{"compound": "AsLa₂Se", "space_group": "P4/mmm", "method": "r²SCAN", "a-axis length [angstrom]": 4.351, "cell length c [angstrom]": 6.137, "crystallographic density Dx [g/cm³]": 6.170, "mean nearest-neighbor separation [angstrom]": 3.068}
{"compound": "LiBeP", "space_group": "P4/nmm", "system": "+0.75% uniaxial strain along [001]", "method": "PET-OMAD-S (machine-learned potential)", "κl,avg (300 K) [W/mK]": 9.802, "κL (⊥ c, 300 K) [W/mK]": 12.12, "lattice thermal conductivity in the c direction at 300 K [W/mK]": 5.168, "mean phonon thermal conductivity κph at 300 K, excluding phonon-isotope scattering [W/mK]": 9.921}